Calculations on the (110) facet of tetragonal Co$_{3}$Cu (P4/mmm) (5.2 Å film) with DFT-PBEsol yield an average DOS within approximately ±0.2 eV of the Fermi level of 1.288 states/eV per atom, an electron spin polarization in an energy window around E$_{F}$ of -71.89 % and a largest on-site spin moment of 1.839 Bohr magnetons.
Calculations on the (010) facet of orthorhombic PtPdSi (Amm2) (9.3 Å film) with DFT-PBEsol yield an average DOS within approximately ±0.2 eV of the Fermi level of 0.278 states/eV per atom.
With DFT-r2SCAN, we obtain for a film with its surfaces parallel to the (010) planes of AlCu (about 8 Å thick (on the ordered crystal's own axes)) (remark: doubtful) an average DOS within approximately ±0.2 eV of the Fermi level of 0.345 states/eV per atom.
Calculations on a film with its surfaces parallel to the (100) planes of WRh$_{2}$Co (about 8 Å thick ({0001} on the underlying hexagonal axes), with Mo for the outermost Co) with DFT-PBEsol yield an average DOS within approximately ±0.2 eV of the Fermi level of 1.022 states/eV per atom, an electron spin polarization in an energy window around E$_{F}$ of -1.16 % and a largest on-site spin moment of 0.519 Bohr magnetons.